Simulation summary

Crystal  Case  Method  Cell spin magnetic moment [Bohr magnetons]
InNbO3  neutral In-on-Nb antisite in a sheet, 30-atom cell  DFT (r2SCAN)  2